DFT results

AcFBrI (space group R3m), sheet, 2 layers
functional: r2SCAN+D3(BJ)
calculated smallest direct gap: 4.025 eV

Zr3Ta4C7 (space group P-1)
functional: SG4
density of states within about 0.4 eV of the Fermi level: 0.273 states/eV per atom

Ga4AsSb3 (space group Cm), Al substituting for Ga (site 2 of 6), 6.25% Al
functional: DFT (LDA)
calculated gap between filled and empty levels: 0.102 eV

(11-20)-oriented intermetallic Ag2Al7 surface (space group P-31m), 5.1 Å thin film
functional: DFT-PBEsol
surface energy: 1.0 J/m2

potassium phosphide KP (space group P2_12_12_1), (100) surface, 12.0 Å thin film
functional: DFT-PBEsol
electron affinity: 2.5 eV

intermetallic Ta15Ru (space group Pm-3m), neutral Ru on the Ta site (site 4 of 4), simulation box of 32 atoms
functional: TM
density of states within about 0.4 eV of the Fermi level: 1.092 states/eV per atom

La2Y3Bi4Sb (space group Imm2)
functional: WC
density of states within about 0.4 eV of the Fermi level: 0.193 states/eV per atom

RbNa2Au3Sb2 (space group R-3m)
functional: DFT-PBEsol
elastic constant C44: 21.59 GPa
highest zone-centre vibration of the computed cell: 196.8 cm⁻¹
Poisson's ratio (Hill average): 0.268
longitudinal speed of sound in a polycrystal: 2.530 km/s
transverse speed of sound in a polycrystal: 1.424 km/s
elastic Debye temperature: 158.7 K